Formula  System  Functional  Ni–OH Wiberg bond index (min)  Maximum nickel–hydroxide bond order (Wiberg)
[Ni(OH)4]²⁻ anion in water  distorted tetrahedral, triplet  ωB97M-V/SMD//B3LYP-D4 with no outer waters  0.25  0.29